Task: estimate the DFT-r2SCAN result for rhombohedral Cr2Se3 (space group R-3) (+2.4% biaxial strain in the (0001) plane, other dimensions held) (remark: doubtful).
Answer: density of states within about 0.2 eV of the Fermi energy 0.070 states/eV per atom and spin polarization near the Fermi level 90.56 %